{"compound": "Te2Se", "space_group": "R3m", "system": "-3% biaxial strain in the (0001) plane", "method": "HSE06+D3(BJ)", "calculated direct gap E_g,dir [eV]": 1.070}
{"compound": "Mg3HgS4", "space_group": "P-43m", "system": "+3% biaxial strain in the (110) plane, other dimensions held", "method": "PBEsol", "elastic strain energy [meV per atom]": 15.99, "average in-plane stress (tensile positive) [GPa]": 3.540}